Calculated properties

formula & system & method & remark & quadrupole coupling C_Q of ¹¹⁵In [MHz] & field-gradient asymmetry η \\
\hline
amorphous InGaZnO4 (cooled at 270 K/ps) & In atom (with a share of the trapped electrons; neighbours O at 2.12, 2.19, 2.27, 2.34 and 2.37 Å; nearest metal Ga at 2.76 Å; 2.04 Å from the defect) at an O vacancy (charge 0; the missing O was bonded to 2 In and 1 Ga; nearest metals Ga at 1.1 Å, In at 2.0 Å, In at 3.0 Å, Zn at 3.2 Å and In at 3.6 Å) & HSE06 on r2SCAN geometries & such values missed their lab check, which had only other elements; a learned potential made the glass; includes a lasting rearrangement of the glass & 291 & 0.42 \\